DFT results

| compound | symmetry | functional | result |
|---|---|---|---|
| Sc10Ge3Sb3 | P-62m | DFT (r2SCAN) | Sc–Ge nearest-neighbor distance 2.77 Å; Sc–Sb nearest-neighbor distance 2.82 Å; first-neighbor distance r(Sc–Sc) 2.85 Å |
| PbFCl-type lanthanum fluoride selenide | P4/nmm | DFT (r2SCAN) | La–F nearest-neighbor distance 2.60 Å; La–Se nearest-neighbor distance 3.08 Å |